DFT results

Compound & Symmetry & System & Functional & Frequency ω at which the normalized cumulative κ$_L$ reaches 50% [cm⁻¹] & Frequency ω at which the normalized cumulative κ$_L$ reaches 90% [cm⁻¹] \\
\hline
rhombohedral SnNb$_2$O$_6$ & R3m, #160 & T = 300 K & r2SCAN meta-GGA & 81 & 397 \\